vdW-DF2 run on D022 NbAl₃ finished: average DOS within approximately ±0.4 eV of the Fermi level = 0.189 states/eV per atom
HISS run on Sr₂FeAlO₆ (P4/mmm), neutral vacancy on the O sublattice (V_O) (next to 1 Al and 1 Fe), calculated in a cell of 40 atoms finished: maximum local spin moment = 3.361 μB
r²SCAN run on Y₄IrTe₃ (Cmmm), substitutional Sc on the Y site (Sc_Y) (next to 2 Ir and 4 Te), 1 in every 16 substituted finished: energy of substitution = 0.5 eV
PBEsol run on Mg₂Pd (I4₁/amd) finished: average DOS within approximately ±0.4 eV of the Fermi level = 0.392 states/eV per atom
TM run on MgAgCuIn(110) slab (F4̄3m), d_slab = 6.9 Å (remark: doubtful: it includes the strain energy of another functional's geometry) finished: E_surf = 1.1 J m-2
LDA run on Ni₂VPO₇ (Cm), neutral vacancy on the O sublattice (v_O) (site 3 of 5), calculated in a cell of 33 atoms finished: cell spin magnetic moment = 12 μB, maximum local spin moment = 1.549 μB
MN15-L run on LaScO2Se (Cmcm) finished: computed band gap = 2.7 eV
HSE06 run on Ba₂Sr₂Se₃Te (I4/mmm) finished: ρ = 4.732 g/cc, mean nearest-neighbor separation = 3.228 Å, lattice constant a = 6.615 Å, cell parameter along the c axis = 13.06 Å, average distance d_avg from Ba to the 6 nearest atoms = 3.293 Å, average distance d_avg from Sr to the 6 nearest atoms = 3.295 Å
r²SCAN+D3(BJ) run on V₆AuSi (Pm3̄) finished: average DOS within approximately ±0.4 eV of the Fermi level = 1.018 states/eV per atom, spin polarization near the Fermi level = -1.15 %, maximum local spin moment = 0.420 μB
PBEsol run on MnRhNiAl(110) slab (F4̄3m), d_slab = 8.3 Å finished: mean nearest-neighbor separation = 2.478 Å, slab thickness between the outermost nuclei = 6.408 Å, shortest interatomic distance d_min = 2.397 Å
PET-MAD-S 1.6 (machine-learned potential) run on Mg₂Zr₅ScRu₄ (I4/mmm) finished: bulk modulus = 93 GPa
r²SCAN run on In₄S₂Se₃Te, two-dimensional (2D) nanosheet (remark: doubtful) finished: EA = 5.5 eV
r²SCAN+rVV10 run on TiNi₄P₂ (P4₂/mnm) finished: average DOS within approximately ±0.4 eV of the Fermi level = 0.727 states/eV per atom
r²SCAN run on BaCuO₂(101̄0) slab (P3₁21), d_slab = 6.5 Å finished: ionisation energy = 2.8 eV
r²SCAN run on TaMnFeSn (F-43m), (110) surface, 10.7 Å film finished: net magnetization = 1.2 Bohr magnetons per atom
r²SCAN run on rock-salt AgCl, substitutional Co on the Ag site (Co_Ag), 1 in every 16 substituted finished: cell spin magnetic moment = 2.074 μB, maximum local spin moment = 1.971 μB